crystal; case; method; remark; result
methylated amorphous SiO2 (a model of SiOCH), with 2.8 Si-CH3 and 1.4 OH per nm², carrying the product of O-H* + Mo(PhEt)2 → O-Mo(PhEt)(PhEt·H)*; H2 adsorbed, 1.45 nm² surface unit cell; transition-state theory on ωB97M-V//r²SCAN+rVV10; "not checked against measurements; one patch of a glass that a learned potential made; the precursor's own reaction is doubtful; the slab may have a lower form"; "log10[k_des,mol (s⁻¹)] at 150 °C 12.9; log10[k_des,mol (s⁻¹)] at 250 °C 12.9; log10[k_des,mol (s⁻¹)] at 350 °C 12.9; log10[k_des,mol (s⁻¹)] at 450 °C 12.8"
clean (0001) surface of ruthenium; "triisobutylaluminium adsorbed on a full inhibitor layer of aniline (bound by aniline → C6H6N* + ½ H2; 1.9 per nm²), 1.57 nm² surface unit cell"; r²SCAN+rVV10; not checked against measurements; adsorption energy for molecular (undissociated) adsorption, negative if favourable -1.98 eV
OH-terminated amorphous HfO2 (6.7 OH nm⁻²); "reaction HfCl4 → HfCl3* + Cl* at a full inhibitor layer of benzotriazole (bound by benzotriazole + OH* → C6H4N3* + H2O; 4.2 per nm²), less one molecule per cell,, A = 1.19 nm², P = 10 Pa"; transition-state theory on rev-vdW-DF2//r²SCAN+rVV10; "not checked against measurements; from a constrained structure, not a true saddle; one patch of a glass that a learned potential made; the top may be a constrained point on the way into the layer; with estimated vibrations"; "Arrhenius activation energy at 250 °C, relative to the adsorbed state 0.86 eV; lg(k/s⁻¹) for the reaction starting from the adsorbed state, 250 °C 6.2; log10 of the forward turnover frequency in s⁻¹ at 250 °C, neglecting the reverse reaction -0.3"
clean (100) surface of copper; "tricarbonyl(trimethylenemethane)ruthenium adsorbed on a full inhibitor layer of aniline (bound by aniline → C6H6N* + ½ H2; 3.9 per nm²), less one molecule per cell,, 1.01 nm² surface unit cell"; optB88-vdW//r²SCAN+rVV10; not checked against measurements; adsorption energy for molecular (undissociated) adsorption, negative if favourable -0.83 eV
clean (110) surface of tungsten; "MoCl5 adsorbed on a full inhibitor layer of 1,2-ethanedithiol (bound by ethanedithiol → C2H5S2* + ½ H2; 3.4 per nm²), less one molecule per cell,, 1.48 nm² surface unit cell"; transition-state theory on rev-vdW-DF2//r²SCAN+rVV10; "not checked against measurements; the inhibitors move aside, over an unknown barrier; with estimated vibrations"; "Arrhenius desorption activation energy of the intact molecule at 400 °C 5.14 eV; log10[k_des,mol (s⁻¹)] at 250 °C -30.8; log10[k_des,mol (s⁻¹)] at 400 °C -19.8; log10[k_des,mol (s⁻¹)] at 550 °C -12.8"
native cobalt oxide, modelled as wurtzite CoO(0001) with 5.7 bridging OH/nm²; "reaction Ru(EtCp)2 → C14H17Ru* + H* (by C-H scission, and then H2O leaves to the gas; Ru(EtCp)2 = bis(ethylcyclopentadienyl)ruthenium) at a full inhibitor layer of 3-hexyne (bound by hexyne + H* → C6H11*; 2.8 per nm²), less one molecule per cell,, A = 1.40 nm², P = 10 Pa"; transition-state theory on rev-vdW-DF2//r²SCAN+rVV10; "not checked against measurements; this method nearly closes the oxide's gap; with estimated vibrations"; "common logarithm of the net per-site reaction rate in s⁻¹ at 150 °C, competition from other reactions ignored -11.2; common logarithm of the net per-site reaction rate in s⁻¹ at 250 °C, competition from other reactions ignored -8.8; common logarithm of the net per-site reaction rate in s⁻¹ at 350 °C, competition from other reactions ignored -7.5"
OH-terminated amorphous Al2O3 (7.2 OH nm⁻²); reaction O-H* + SiCl4 → O-SiCl3* + HCl, A = 1.11 nm², P = 10 Pa; transition-state theory on HSE06-D3(BJ)//r²SCAN+rVV10; "r2SCAN+rVV10 missed its lab check on sticking probabilities; a lower path may exist; an adduct forms first, over the path's highest saddle; one patch of a glass that a learned potential made; other bonds change too; the slab has a lower form"; log10 of the reactive sticking coefficient at 250 °C -0.3
clean TiN (100) facet; "reaction [C2H6N]* + RuCpEt(CO)2 → [C2H6N]Ru(C5H5)Et(CO)* + CO (RuCpEt(CO)2 = dicarbonyl(cyclopentadienyl)(ethyl)ruthenium) at a full inhibitor layer of bis(dimethylamino)dimethylsilane (bound by SiMe2(NMe2)2 → SiC4H12N* + C2H6N*; 1.1 per nm²), 1.78 nm² surface unit cell"; rev-vdW-DF2//r²SCAN+rVV10; "not checked against measurements; an unconfirmed saddle; its electronic state is in doubt"; "transition-state level, with the zero of energy at the separated reactants 1.87 eV; activation barrier from the adsorbed state 2.53 eV"
amorphous MoO3 with 4.1 OH per nm² (a model of molybdenum's native oxide), carrying the product of O-H* + Ru(EtCp)(dmpd) → O-Ru(EtCp)* + Hdmpd; H2 adsorbed, A = 1.46 nm², P = 10 Pa; transition-state theory on HSE06-D3(BJ)//r²SCAN+rVV10; "not checked against measurements; one patch of a glass that a learned potential made; the precursor's own reaction is doubtful"; log10(θ) at adsorption-desorption equilibrium for the intact molecule, 250 °C, reactions ignored -7.0
Mo(110), with half a layer of O in threefold hollows (2×1); "MoO2Cl2 adsorbed on a full inhibitor layer of butanethiol (bound by BuSH → C4H9S* + ½ H2; 5.0 per nm²), 1.82 nm² cell"; transition-state theory on rev-vdW-DF2//r²SCAN+rVV10; "not checked against measurements; with estimated vibrations"; log10[k_des,mol (s⁻¹)] at 250 °C 12.2
amorphous Si2N2O slab bearing NH2 (1.7 nm⁻²), OH (3.4 nm⁻²) and NH (3.4 nm⁻²); bis(ethylbenzene)molybdenum adsorbed, 1.18 nm² surface unit cell; transition-state theory on optB88-vdW//r²SCAN+rVV10; "not checked against measurements; one patch of a glass that a learned potential made; the slab has a lower form"; "Arrhenius desorption activation energy of the intact molecule at 250 °C 1.01 eV; log10[k_des,mol (s⁻¹)] at 150 °C 5.9; log10[k_des,mol (s⁻¹)] at 250 °C 8.3; log10[k_des,mol (s⁻¹)] at 350 °C 9.8; log10[k_des,mol (s⁻¹)] at 450 °C 10.9"
β-phase Si3N4(0001) covered by 6.0 OH and 6.0 NH per nm²; reaction N-H* + Mo(PhEt)2 → N-Mo(PhEt)(PhEt·H)* (Mo(PhEt)2 = bis(ethylbenzene)molybdenum), 1.50 nm² surface unit cell; HSE06-D3(BJ)//r²SCAN+rVV10; "r2SCAN+rVV10 missed its lab check on barriers; a lower path may exist; a structure isn't fully relaxed; its electronic state is in doubt; the slab has a lower form"; "activation barrier from the adsorbed state 4.96 eV; transition-state level, with the zero of energy at the separated reactants 3.96 eV"